Computed values

Ti₃Ta₃Al₂C₄ [P3m1, No. 156]
functional: HSE
remark: doubtful: it includes the strain energy of another functional's geometry
formation energy per atom: -0.85 eV per atom

SnB₂TiSe₆ [R3̄, No. 148]
functional: revTPSS
reciprocal of the direction-averaged inverse hole effective mass: 0.358 m_e

BaBeSiO4 [Cm]
functional: HSE
calculated bandgap: 6.33 eV

AlInGa₄P₄Sb₂ [C2, No. 5]
functional: GGA-PBEsol
formation energy per atom: -0.24 eV per atom

Ga₃B₂P₅ [Imm2, No. 44]
functional: GGA-PBEsol
remark: doubtful
average high-frequency dielectric constant: 11.02
directionally averaged lattice thermal conductivity κL at room temperature: 43.43 W/mK
isotropic average of the lattice thermal conductivity tensor at room temperature in the absence of isotopic disorder: 45.82 W/mK
static refractive index n(0) averaged over directions: 3.319

LaTaO4 [I41/amd]
functional: PET-OMAD-S (machine-learned potential)
directionally averaged lattice thermal conductivity κL at room temperature: 2.379 W/mK
300 K lattice thermal conductivity (LTC) transverse to the c axis: 2.186 W/mK
c-axis lattice thermal conductivity at room temperature: 2.767 W/mK
isotropic average of the lattice thermal conductivity tensor at room temperature in the absence of isotopic disorder: 2.380 W/mK

Cd₂MgSe₂Te [Immm, No. 71]
functional: LDA
N(E) within ~0.2 eV of EF: 0.147 states/eV per atom

YAuSTe [R3̄m, No. 166]
functional: LDA
volume per atom: 23.9 Å³/atom